DFT results

Pd$_{3}$Al$_{2}$ (space group #139) by LAK (remark: doubtful: it includes the strain energy of another functional's geometry) -> formation energy from the elements -0.7 eV atom⁻¹
Sc$_{3}$Sb$_{2}$Se (space group #71) by optB86b-vdW -> atomic volume 23 Å3/atom
Sc3PS2 (space group Immm) by SevenNet-l3i5 (machine-learned potential) -> G$_{VRH}$ 51.73 GPa, E$_{VRH}$ 133.9 GPa, isotropic Poisson ratio (VRH) 0.295, polycrystalline longitudinal sound velocity 7.145 km s⁻¹, transverse acoustic velocity v$_{T}$ in polycrystalline form 3.854 km s⁻¹, elastic Debye temperature θ$_{D}$ 486.3 K
InSeF (space group #12) by SG4 (remark: doubtful: it includes the strain energy of another functional's geometry) -> formation energy from the elements -1.3 eV atom⁻¹